Computed values

the reaction SiF2CH3* → SiFCH3* + F* on Si-terminated Mo3Si(110); optB88-vdW//rev-vdW-DF2 (remark: the same calculation in rev-vdW-DF2 missed its lab check); activation barrier from the adsorbed reactant 0.36 eV
α-cristobalite SiO2(101) with 4.9 single silanols per nm², band of the O-H stretch of OH bonded to Si (2 modes per cell) at the reacting site before the step Hf-O-H* + HfCl4 → Hf-O-HfCl3* + HCl (earlier: HfCl4 binds at O-H and loses Cl as HCl, then H2O replaces the grafted group's Cl with OH, releasing HCl (three times)), 1.6 nm² cell; rev-vdW-DF2 (remark: such values missed their lab check in r2SCAN+rVV10); harmonic wavenumber (intensity-weighted mean) 3644 cm-1
Mo (molybdenum) in Im-3m, under [110] uniaxial compressive stress; r2SCAN; transverse strain (along [001], at 11% compressive strain) 4.5 %; transverse strain (along [001], at 12% compressive strain) 5.5 %; transverse strain (along [001], at 13% compressive strain) 6.7 %; transverse strain (along [001], at 14% compressive strain) 8.3 %
the reaction CH3OH* + O* → CH3O* + OH* on Ru(0001); optB88-vdW//rev-vdW-DF2 (remark: the same calculation in rev-vdW-DF2 missed its lab check); activation barrier from the separately adsorbed reactants 0.48 eV
β-Si3N4(0001) with 6.0 NH2 and 6.0 NH per nm², after replacing 2.0 NH2 per nm² by F, reaction NH2(surface) + HF(g) → F(surface) + NH3(g), 1.50 nm² cell; rev-vdW-DF2//r2SCAN+rVV10 (remark: not checked against measurements); mean reaction energy (from zero up to this coverage) -1.00 eV; mean reaction energy (from 0.7 per nm² up to this coverage) -1.02 eV
low-density non-crystalline InGaZnO4 (mass density 4.75 g/cm³), In atom (bonded to 4 O at 2.04 to 2.14 Å), pristine structure from quench run 4; LAK on r2SCAN geometries (remark: such values missed their lab check, which had only other elements; a learned potential made the glass); quadrupole coupling C_Q of ¹¹⁵In 192 MHz
Si (elemental silicon), tin-indium pair (Sn_Si–In_Si), charge 0, spin 1/2, about C3v symmetry, nucleus: Si with 4 Si at 2.34 to 2.36 Å, 7.87 Å from the atom with the most spin, mean of 3 alike; r2SCAN on HSE06 geometries; net spin on the atom (in its Voronoi cell) 0.013 electrons
AcBbA BcCaB-stacked α-In2Se3 bilayer with the fourfold-coordinated sides facing inward, vertical pressure Pz = 4 GPa, site labels in bottom-up order, uppercase anions; rev-vdW-DF2 (remark: not checked against measurements; a layer's own planes slip at some shifts, so it may keep its form only by symmetry); electrostatic potential step (vacuum above minus below) -17.1 mV; interlayer shear mode of rigid layers 21.9 cm-1; interlayer breathing mode of rigid layers 37.8 cm-1; mean electrostatic potential at the upper layer's atoms minus the lower's -15.2 mV
*BCl3 → *BCl2 + *Cl over Rh(211); r2SCAN+rVV10//rev-vdW-DF2 (remark: not checked against measurements; the slab's lower magnetic state isn't used); reaction energy (each species adsorbed separately) -1.05 eV
the gas-phase dissociative ionization e⁻ + InCl(OH)2 → InCl(OH)⁺ + OH + 2 e⁻; r2SCAN-D4//ωB97X-D3(BJ) (remark: not checked against measurements); thermochemical threshold energy at 0 K 11.37 eV
fluorinated monoclinic HfO2(-111), with 18.3 F per nm², reaction Hf(NMe2)3* + F* → Hf vacancy + HfF(NMe2)3(g) at a top Hf atom (originally bonded to already come out onto the surface, 6.3 Å from its site, and has 6 F), in a rebuilt form of the surface, 1.31 nm² cell; HSE06-D3(BJ)//r2SCAN+rVV10 (remark: not checked against measurements; the surface has many rebuilt forms, and lower ones may exist; the surface is metastable, as it has a lower form); desorption energy of the etch product 3.01 eV
beta-Ga2O3 in C2/m, interstitial Pd; r2SCAN; distance from the Pd atom to its nearest neighbour, O (charge +4) 1.96 Å; distance from the Pd atom to its nearest neighbour, O (charge +2) 1.95 Å; distance from the Pd atom to its nearest neighbour, O (charge +1) 1.97 Å; distance from the Pd atom to its nearest neighbour, O (charge 0) 1.99 Å
6-cation-layer α-Al2O3(11-20) slab (corundum, R-3c) in vacuum, top and bottom surfaces each with 1 additional O bonded as peroxide per 36 Å² in-plane cell, indices in the 4.8 × 4.8 × 13.0 Å basis; r2SCAN+rVV10 (remark: not checked against measurements; rough); energy of a triplet state above the singlet 3.4 eV
In(CH3)3 + Al(CH3)2Cl → In(CH3)2Cl + Al(CH3)3 (gas-phase ligand exchange); collision-limit rate theory on CCSD(T)//ωB97X-D3(BJ) (remark: not checked against measurements; no saddle was found, and the real rate may be far lower); log10 of an upper bound on the rate constant in cm³ molecule⁻¹ s⁻¹ (100 °C, high-pressure limit) -12.1; log10 of an upper bound on the rate constant in cm³ molecule⁻¹ s⁻¹ (200 °C, high-pressure limit) -11.6; log10 of an upper bound on the rate constant in cm³ molecule⁻¹ s⁻¹ (300 °C, high-pressure limit) -11.3; log10 of an upper bound on the rate constant in cm³ molecule⁻¹ s⁻¹ (400 °C, high-pressure limit) -11.1
H/Ge(100)-(2×1) at one H per dimer atom, reaction Ge-H* + GeH4 → Ge-GeH3* + H2, 1.28 nm² supercell; rev-vdW-DF2//r2SCAN+rVV10 (remark: not checked against measurements; other bonds change too); reaction energy (from the separated reactants to the adsorbed products) -0.51 eV; reaction energy (from the separated reactants to the separated products) -0.48 eV; desorption energy of the gaseous product 0.03 eV
*CH3C(O)O → *CH2C(O)O + *H over Cu(111); optB88-vdW//rev-vdW-DF2 (remark: the same calculation in rev-vdW-DF2 missed its lab check); activation barrier from the adsorbed reactant 1.97 eV